Calculated properties

| formula | symmetry | theory | remark | magnetization M [μB per atom] |
|---|---|---|---|---|
| PbSn3O8 | Immm | r2SCAN | - | 0.00 |
| Mo6Fe11C5 | C2/m | r2SCAN | - | 1.29 |
| Sr2MgP2 | Cmc21 | HSEsol | - | 0.00 |
| Rb2 Se3 | Cmc21 | optB86b-vdW | - | 0.00 |
| KCuO | I4/mmm | r2SCAN+U | - | 0.00 |
| Ca1 Pd6 Sn4 | P-6m2 | r2SCAN+rVV10 | - | 0.00 |
| Zr8O3N | P2/m | r2SCAN | - | 0.00 |
| CrB-type VB | - | r2SCAN | - | 0.00 |
| As4 Be1 Ge2 Mg1 | I-4 | HSE06 | - | 0.00 |
| Hf1 N3 Y2 | P-3m1 | r2SCAN | - | 0.00 |
| Al4 Ca3 O9 | Cmm2 | HSE06 | - | 0.00 |
| Fe2WO6 | Pbcn | r2SCAN+U | - | 0.00 |
| CuMnGaSe3 | Cc | r2SCAN | - | 0.00 |
| Heusler MgPd2Sb | - | r2SCAN | - | 0.00 |
| Na2 Sn3 Zn1 | Cm | r2SCAN | - | 0.00 |
| Ge3As2P | C2/m | r2SCAN+rVV10 | - | 0.00 |
| clinopyroxene CaMgGe2O6 | - | r2SCAN | - | 0.00 |
| Ge1 Pb2 Se2 Te1 | P3m1 | r2SCAN+rVV10 | - | 0.00 |
| Bi2 O1 Te2 | P4/nmm | rev-vdW-DF2 | - | 0.00 |
| Ba2 N3 Ta1 | C2/c | r2SCAN | - | 0.00 |
| Nb5W4 | I4/mmm | r2SCAN | - | 0.00 |
| Ge1 Ni2 Sc1 | P63/mmc | r2SCAN | - | 0.00 |
| Ir1 La2 Na1 O6 | P21/c | r2SCAN | - | 0.00 |
| Mg1 Sc2 Zn3 | P4/mmm | r2SCAN | - | 0.00 |
| Cl4 Mn1 Na2 | Pbam | r2SCAN | - | 0.00 |
| Ca1 Zn2 | Imma | r2SCAN | - | 0.00 |
| Ni1 Ti1 Y1 | P4/nmm | PBEsol | - | 0.00 |
| Ge2 Sb2 Zr5 | Cmcm | r2SCAN+rVV10 | - | 0.00 |
| Ce5 Nb2 O12 | C2/m | r2SCAN | the magnetic order is undecided | 0.21 |
| CaCu5-type YFe5 | - | r2SCAN | - | 2.02 |
| Ag1 As1 In2 Te2 | Cc | HSE06+D3 | - | 0.00 |
| Sr2GaTaO6 | I4/m | r2SCAN | - | 0.00 |